Calculated properties

When the reaction H2S → SH* + H* (dissociative adsorption) on bare siloxane-terminated α-quartz SiO2(0001) (simulation cell of area 1.44 nm²) is calculated with r2SCAN+rVV10 (remark: one edge is a state of the slab's back), the theoretical electronic gap of the thin slab model with its surface states prior to the reaction step is 6.52 eV.